Computed values

When a free-standing 2D crystal of MoVSe4 (on the lattice of MoVS4) is calculated with DFT (LDA), the density of states within about 0.2 eV of the Fermi level is 0.625 states/eV per atom.

When Fe2GaN in P21, monoclinic (+3% biaxial strain in the (010) plane) is calculated with DFT (PBEsol), the volume is 11 Å³ per atom.

We ran PBE0 on MgZn2S3 in P3m1, trigonal and found that its calculated smallest direct gap is 4.454 eV.

We ran MACE-MPA-0 (machine-learned potential) on MgSnZn2O4 in P3m1, trigonal (remark: without LO-TO splitting) and found that its highest zone-center phonon frequency is 535 cm⁻¹.

We ran MACE-MPA-0 (machine-learned potential) on In3Sn in Cm, monoclinic (remark: doubtful: it relaxed to a cell whose proportions differ from the given one's by over 8%) and found that its lowest optical phonon at the zone centre (negative if imaginary) is 45.02 cm⁻¹.

We ran LAK on TaHfCN in R3m and found that its volume is 12 Å³ per atom.

We ran DFT (PBE) on ordered In0.5Al0.5Sb in R3m, rhombohedral (-3% uniaxial strain along [0001]) and found that its calculated band gap is 0.4 eV.

We ran DFT (PBE) on Mo2CoNiSi8 in P2/m, monoclinic and found that its density is 5.120 g/cm³, its mean distance to the nearest neighbour is 2.334 Å, its lattice constant a is 6.377 Å, its lattice constant b is 3.688 Å, its lattice constant c is 7.667 Å and its β of the conventional cell is 106.1 °.